HfAgF5(001) surface (Immm, No. 71), terminated by F over AgHfF3 by r2SCAN meta-GGA → empty surface states below conduction bottom 0.42 eV, tensile surface stress averaged over directions 0.6 N/m
AlCa3Na3P4(10-10) surface (P6_3mc, No. 186), terminated by Ca over 2 Na by r2SCAN meta-GGA → empty surface states below conduction bottom 0.17 eV, tensile surface stress averaged over directions 0.0 N/m
Li5NBr2(011) surface (Immm, No. 71), terminated by LiBr over Li by r2SCAN meta-GGA → empty surface states below conduction bottom 0.29 eV, tensile surface stress averaged over directions 0.2 N/m
monoclinic TaBiBa2O6(001) surface, terminated by a half-occupied layer of Bi over O by r2SCAN meta-GGA → empty surface states below conduction bottom 0.56 eV, tensile surface stress averaged over directions 0.9 N/m
BaLiSb(0001) surface (P6_3/mmc, No. 194), terminated by a half-occupied layer of Ba over LiSb by r²SCAN+rVV10 (remark: The ionisation energy lies outside the usual range, so it may be wrong) → empty surface states below conduction bottom 0.41 eV, tensile surface stress averaged over directions 0.0 N/m
InRhO3 (Pnma), (100) surface, ending in 2 O over InO by r2SCAN meta-GGA → empty surface states below conduction bottom 0.48 eV, tensile surface stress averaged over directions 2.2 N/m
SbOCl (P21/c), (001) surface, ending in SbO over Cl by r2SCAN meta-GGA → empty surface states below conduction bottom 0.16 eV, tensile surface stress averaged over directions -0.1 N/m
MgBa4Si2N6(001) surface (Fddd, No. 70), terminated by Ba over Ba and 2 N by r2SCAN meta-GGA (remark: The ionisation energy lies outside the usual range, so it may be wrong) → empty surface states below conduction bottom 1.57 eV, tensile surface stress averaged over directions 0.6 N/m
C10H12Br4N2Pb(010) surface (C2/m, No. 12), terminated by 2 H over 2 C, C2H2, 2 C and N2H2Br2 by r²SCAN+rVV10 → empty surface states below conduction bottom 0.19 eV, tensile surface stress averaged over directions 0.3 N/m
B2AsP(110) surface (I-42d, No. 122), terminated by B2AsP over B2AsP by r2SCAN meta-GGA → empty surface states below conduction bottom 0.81 eV, tensile surface stress averaged over directions 0.2 N/m
TaSbO4(110) surface (Pnna, No. 52), terminated by O over O, O, Ta and O by r2SCAN meta-GGA → empty surface states below conduction bottom 0.20 eV, tensile surface stress averaged over directions -0.7 N/m
CuBiLa2S5(001) surface (Pnma, No. 62), terminated by Cu over S by r2SCAN meta-GGA → empty surface states below conduction bottom 0.12 eV, tensile surface stress averaged over directions 0.8 N/m
SrCu2S2 (Pnma), (001) surface, ending in SrS over Cu by r2SCAN meta-GGA → empty surface states below conduction bottom 0.18 eV, tensile surface stress averaged over directions -0.6 N/m
Mn2GeO4 (Pnma), (110) surface, ending in 2 O over GeO by r²SCAN+U → empty surface states below conduction bottom 0.61 eV, tensile surface stress averaged over directions 2.6 N/m
K2CuC2O6(100) surface (Fdd2, No. 43), terminated by O over KCO, O and Cu by r2SCAN meta-GGA → empty surface states below conduction bottom 0.52 eV, tensile surface stress averaged over directions 0.2 N/m
Al2AsP (I-42d), (110) surface, ending in Al2AsP over Al2AsP by r2SCAN meta-GGA → empty surface states below conduction bottom 0.38 eV, tensile surface stress averaged over directions 0.6 N/m
AlMnSm3S7(10-10) surface (P6_3, No. 173), terminated by a half-occupied layer of Mn over 2 S by r2SCAN meta-GGA (remark: 4f levels left out) → empty surface states below conduction bottom 0.10 eV, tensile surface stress averaged over directions -0.2 N/m
NbGa4O8(010) surface (C2/m, No. 12), terminated by NbGa4O8 over NbGa4O8 by r2SCAN meta-GGA → empty surface states below conduction bottom 0.44 eV, tensile surface stress averaged over directions 2.2 N/m
In3BiS6(10-1) surface (P2_1/m, No. 11), terminated by S over S and In by r²SCAN+rVV10 → empty surface states below conduction bottom 0.24 eV, tensile surface stress averaged over directions 0.1 N/m
CoK6S4(11-20) surface (P6_3mc, No. 186), terminated by K over KS by r²SCAN+rVV10 → empty surface states below conduction bottom 0.28 eV, tensile surface stress averaged over directions 0.0 N/m
CuAu-ordered Ga2AsP (P-4m2), (112) surface, ending in Ga2AsP over Ga2AsP by r2SCAN meta-GGA → empty surface states below conduction bottom 0.33 eV, tensile surface stress averaged over directions 0.6 N/m
delafossite CuScO2 (R-3m), (01-15) surface, ending in half a plane of Cu over ScO2 by r2SCAN meta-GGA → empty surface states below conduction bottom 0.71 eV, tensile surface stress averaged over directions 0.8 N/m
ScVO8Se2(010) surface (P2_1/c, No. 14), terminated by O over Sc by r2SCAN meta-GGA → empty surface states below conduction bottom 0.22 eV, tensile surface stress averaged over directions 0.5 N/m
ordered In0.5Al0.5Sb(11-20) surface (R3m, No. 160), terminated by InAlSb2 over InAlSb2 by r²SCAN+rVV10 → empty surface states below conduction bottom 0.18 eV, tensile surface stress averaged over directions 0.6 N/m
chalcopyrite ZnSiSb2(001) surface, terminated by a half-occupied layer of Sb over ZnSi by r²SCAN+rVV10 → empty surface states below conduction bottom 0.40 eV, tensile surface stress averaged over directions 0.8 N/m
orthorhombic antiperovskite Ba3GeO(100) surface, terminated by 2 Ba over Ge by r²SCAN+rVV10 → empty surface states below conduction bottom 0.26 eV, tensile surface stress averaged over directions 0.7 N/m
Ba3B2N4 (P212121), (011) surface, ending in Ba over N by r2SCAN meta-GGA → empty surface states below conduction bottom 1.23 eV, tensile surface stress averaged over directions -0.4 N/m
CeLiP4O12(20-1) surface (C2/c, No. 15), terminated by O over O and P by r²SCAN+U → empty surface states below conduction bottom 0.33 eV, tensile surface stress averaged over directions 0.2 N/m
MnSr2Sb2(101) surface (Pnma, No. 62), terminated by 2 Sr over 2 Mn, 2 Sr, Sb, 2 Sb, 2 Sr, 2 Sb, Sr2Sb2, SrSb2 and MnSb3 by r²SCAN+rVV10 → empty surface states below conduction bottom 0.28 eV, tensile surface stress averaged over directions -0.1 N/m
CrSiF6(10-1) surface (P-1, No. 2), terminated by F over F and F by r²SCAN+U → empty surface states below conduction bottom 0.96 eV, tensile surface stress averaged over directions 1.8 N/m
MgZrNi2Bi2 (I-42d), (001) surface, ending in half a plane of Ni over MgZrBi2 by r2SCAN meta-GGA → empty surface states below conduction bottom 0.16 eV, tensile surface stress averaged over directions 0.2 N/m
Sr2P2S6(100) surface (P2_1/c, No. 14), terminated by S over S and Sr by r2SCAN meta-GGA → empty surface states below conduction bottom 0.11 eV, tensile surface stress averaged over directions -0.1 N/m